Simulation summary

HSE06-D3(BJ)//r²SCAN+rVV10 with a CCSD(T) cluster correction run on H-saturated 4H-SiC(0001) surface, one H per top Si, reaction Si-H* + AlMe3 → Si-AlMe2* + CH4 (ligand exchange on a hydrogen-ended surface), cell area 0.98 nm² (remark: not checked against measurements; on the hexagonally stacked one of this polytype's two terraces) finished: reaction barrier with respect to the adsorbed initial state = 1.86 eV, energy of the activated complex with the isolated reactants taken as zero = 1.38 eV, Ea,rev (from adsorbed products) = 1.94 eV, overall energy barrier including desorption (largest rise from any state to a subsequent one) = 1.86 eV
DD-PBE0 on HSE06 geometries run on C-type Y2O3, Cl substitutional on O, charge -1, spin 1, about C1 symmetry, nucleus: Y with 6 O at 2.23 to 2.38 Å, 3.47 Å from the atom with the most spin finished: net unpaired spin inside the atomic Voronoi polyhedron = 0.116 electrons
HISS run on zinc-blende GaAs, Nb substitutional on Ga, total spin moment of 1 μB in the +1 charge state and 2 μB in the 0 charge state (remark: such values missed their lab check) finished: emission FWHM at 0 K for electron capture in charge state +1 = 0.13 eV
PBEsol on r²SCAN geometries run on RhSi (Pnma), V solute, rich limits from the elemental reference phases or the onset of spontaneous vacancy formation, neglecting secondary compound phases (remark: the same calculation in r2SCAN missed its lab check; this route is in doubt) finished: Rh-rich equilibrium activation enthalpy of diffusion via V_Rh, with its most stable site as the zero of energy = 6.53 eV, Q (V_Rh mechanism, equilibrium, Si-rich, from the most stable site) = 3.85 eV
LC-ωPBE-D3(BJ)/SMD//B3LYP-D4 run on H2O2/HCl oxidation of the Ge-H bond in the SiGe cluster model Ge(SiH3)3-H, in water, 3 extra waters included explicitly, relative to the preassociated etchant at 1 M, single-step oxidation path (remark: this method missed its lab check) finished: free energy of the pre-reaction complex with respect to the isolated reactants at 25 °C = 26.9 kJ/mol, Gibbs energy of the transition state relative to the separated reactants (Ge-O forms, H-O forms, Ge-H breaks, O-O breaks and H transfer, 25 °C) = 144.7 kJ/mol, ΔG of the product complex vs. separated reactants (25 °C) = -363.8 kJ/mol
DD-r²SCAN run on C (Fd-3m), S on C's site, net spin 0 μB at charge +2 and 1 μB at charge +1 (remark: such values missed their lab check) finished: vertical emission energy for radiative capture of an electron by the defect in charge state +2 = 2.61 eV, vertical photoionization energy for electron emission from charge state +1 = 3.58 eV, Eem for hole capture at q = +1 (vertical, if radiative) = 2.00 eV, vertical optical ionization energy, hole to the valence band, initial charge state +2 = 2.98 eV
hybrid DFT (HSE06) run on ZnGaInO4 (P2/m), pair made of a N substitutional on O and a Sn substitutional on Ga, no cation disorder, O site with first shell of 2 Ga + 2 Zn at mean distance 2.03 Å, net spin moment 1 μB in charge state +3 and 0 μB in charge state +2 (remark: one charge is never the lowest (negative U); the pair isn't bound at some charges; such energies were too low in their lab check) finished: vertical emission energy for radiative capture of an electron by the defect in charge state +3 = 1.01 eV, vertical optical ionization energy, hole to the valence band, initial charge state +3 = 2.01 eV
DFT (r2SCAN) run on HfO2 with the monoclinic P21/c structure, Cr acceptors on 12.5% of the cation sublattice, O-site vacancies (3.12%) providing charge compensation, stress-free, Hf28Cr4O62 SQS supercell, one configuration (remark: not checked against measurements) finished: energy above the polar orthorhombic phase (Pca2_1) = -66.2 meV per formula unit
LAK on r²SCAN geometries run on non-crystalline In–Ga–Zn oxide with [In]:[Ga]:[Zn] = 1:1:4, Zn atom (bonded to 4 O; to 5 O without the defect; 2.64 Å from the defect) at an O vacancy holding one H (charge +1; as H on metal; the missing O was bonded to 1 In, 1 Ga and 2 Zn; nearest metals Ga at 1.8 Å, Zn at 2.0 Å, In at 2.5 Å, Zn at 2.6 Å and Ga at 3.2 Å) (remark: such values missed their lab check; a learned potential made the glass) finished: ⁶⁷Zn quadrupole coupling C_Q (eQV_zz/h) = 36.8 MHz
PBEsol on HSE06 geometries run on β-Ga2O3 (C2/m), S substitutional on O, charge +3, spin 1/2, on the O site with 3 Ga at a mean 1.91 Å, about C1 symmetry, nucleus: Ga with 5 O at 1.89 to 2.03 Å and 1 S at 2.51 Å, 2.51 Å from the atom with the most spin (remark: this charge is never the stable one) finished: net unpaired spin inside the atomic Voronoi polyhedron = 0.012 electrons
rev-vdW-DF2//r²SCAN+rVV10 run on fluorinated α-phase Al2O3(0001) with 15.3 F per square nanometre, ligand transfer F* + SnCl4 → Cl* + SnFCl3, which hands Cl to a top Al atom (originally bonded to 3 O and 3 F), 1.37 nm² supercell (remark: not checked against measurements; a surface atom is also pulled from its site) finished: E(adsorbed products) − E(separated reactants) = 2.00 eV
PBEsol on rescaled r²SCAN geometries run on Pt2Si (I4/mmm), suspended (001)-oriented film, 0.4 nm in thickness,, 3-layer slab, Si-terminated on both sides (remark: not checked against measurements) finished: E − E_bulk per atom (0 K, μ of excess atoms set to that of diamond-cubic Si) = 0.469 eV per atom, surface energy per nominal area at 0 K (excess atoms referenced to diamond-cubic Si) = 0.97 J m-2
r²SCAN with semicore states run on amorphous Ga-Zn oxide (Ga:Zn = 1:5), O atom (bonded to 2 Ga and 1 Zn at 1.83 to 1.96 Å), defect-free, quenched sample 4 (remark: such values missed their lab check; a learned potential made the glass) finished: electric quadrupole coupling constant C_Q of the O-17 nucleus = 4.94 MHz
DFT (r2SCAN) run on ordered Hf0.5Zr0.5O2 (Pc), pair made of a C substitutional on O and a Mg substitutional on Hf, chemically ordered alloy, most stable configuration at every charge state (remark: not checked against measurements) finished: relaxation volume (charge state -1, electron reservoir at the VBM) = 6.0 Å^3, relaxation volume ΔV_rel of the -1 charge state, Fermi energy at the conduction band edge = 3.9 Å^3
hybrid DFT (HSE06) run on wurtzite GaN (P6_3mc), pair made of an As substitutional on N and an As substitutional on N, +1 charge state, S = 1/2, symmetry close to Cs finished: net spin magnetization summed over all As sites = 0.54 electrons, net spin magnetization summed over all Ga sites = 0.22 electrons, net spin magnetization summed over all N sites = 0.24 electrons
HSE06+rVV10 on r²SCAN+rVV10 geometries run on one Zr atom on free-standing monolayer 1H-MoSe2 with two neighbouring empty Se columns (remark: the same calculation in r2SCAN+rVV10 missed its lab check; at its deepest site the atom has taken the place of one Mo, which it pushed off) finished: E_ads at the most favorable site, referenced to the isolated atom, positive for binding = 7.37 eV, energy at the most stable site relative to an adatom on the pristine sheet = -4.80 eV
DFT (r2SCAN) run on Ti (P63/mmc), free-standing 0.59 nm diameter [10-10] nanowire, 8 atoms per repeat (remark: partly reconstructed from the ideal cut; magnetic here, unlike the bulk, perhaps spuriously; a lower magnetic state may have been missed) finished: maximum atomic magnetic moment = 0.79 μB, minimum local magnetic moment (negative if antiparallel to the largest) = -0.76 μB, net total of the atom-resolved magnetic moments (8-atom cell) = 1.12 μB
rev-vdW-DF2 run on adsorbate-free Ag(111) surface, ordered monolayer of the sulfonic acid C4H10O3S (R-SO3H → RSO3* + ½ H2, R = butyl), coverage 4.63 molecules nm⁻², 1 per surface cell (remark: this kind of calculation missed its lab check) finished: adlayer thickness from the outermost atom of the uncoated surface to that of the adsorbates, disregarding hydrogen = 7.2 angstrom
RPBE run on Σ3 (111)[1-10] symmetric tilt CSL boundary in CsCl-type RhAl with Al substituted by Zn, 0.61 nm² per solute atom (remark: not checked against measurements) finished: solute binding energy at the most stable site relative to a substitutional site in bulk RhAl, negative if bound = -0.12 eV
DFT (r2SCAN) run on a-In-Ga-O (cation ratio In:Ga = 3:1), In atom (with a share of the trapped electrons; neighbours O at 2.23, 2.27, 2.32, 2.35 and 2.39 Å; nearest metal In at 2.86 Å; 1.78 Å from the defect) at an O vacancy with one H 3.2 Å away (charge -1; as H on metal; the missing O was bonded to 4 In; the metals nearest to the vacant site are In at 1.8 Å, In at 1.8 Å, In at 2.4 Å, In at 3.8 Å and In at 3.8 Å) (remark: a learned potential made the glass; metals trap two of the electrons, and in HSE06 such forms are almost never as stable as charge +1) finished: increase in s-electron count within the atomic sphere relative to the same atom without the defect = 0.11
harmonic transition-state theory on rev-vdW-DF2 run on surface reaction H2O* → OH* + H* over Mo(110) in the presence of 2.3 adsorbed acac groups per nm², 1.75 nm² cell, acac: acetylacetonate (remark: this method missed its lab check on clean surfaces' barriers; the layer has a lower arrangement that the search missed; the barrier may be too high, as the path starts above the reactants' lowest state) finished: log10(kf/s⁻¹) at 200 °C = 7.8, log10(kf/s⁻¹) at 300 °C = 8.8, log10(kf/s⁻¹) at 400 °C = 9.5
r²SCAN on r²SCAN+rVV10 geometries run on monoclinic HfO2(-111) hydroxylated to 2.3 bridged and 2.3 terminal OH groups/nm², Cl atom (bonded to In, and to Hf of the surface; one of 2 alike) of intact adsorbed InCl3, adsorbed at an areal density of 0.76/nm² finished: ground-state QTAIM charge of Cl = -0.64 e, final-state Bader charge of Cl, including the core-hole charge = 0.06 e, number of electrons gained by the adsorbate on core-hole formation from Bader analysis, which overestimates the charge transfer = 0.21, spread of the Cl 2p3/2 initial-state shifts across like atoms (highest minus lowest) = 0.13 eV
rev-vdW-DF2//r²SCAN+rVV10 run on α-quartz SiO2(10-10) at 7.6 vicinal silanol groups/nm², etch step (*O)Si(OH)3 + H2O(g) → *OH + Si(OH)4(g) (H2O breaking the last Si-O back bond; once the site has reacted with 2 H2O), cell area 1.31 nm² (remark: r2SCAN+rVV10 missed its lab check on barriers) finished: activation energy Ea with respect to the adsorbed reactant state = 1.40 eV, transition-state energy minus the sum of the isolated reactant energies = 0.63 eV, reverse barrier height measured from the adsorbed product state = 0.88 eV, overall energy barrier (largest increase from any state to a subsequent one, including desorption) = 1.48 eV
r²SCAN+rVV10 on rev-vdW-DF2 geometries run on adsorbate-free Al(111) surface, ordered monolayer of the amine C18H39N (R-NH2 → RNH2*, R = octadecyl) (remark: not checked against measurements; a thicker slab binds a little more weakly; a small difference, which magnifies errors) finished: energy change per molecule added on taking the packing density from 3.63 to 4.15 per nm² (negative if energy is released) = -1.8 eV, energy change per molecule added on taking the packing density from 4.15 to 4.84 per nm² (negative if energy is released) = -1.5 eV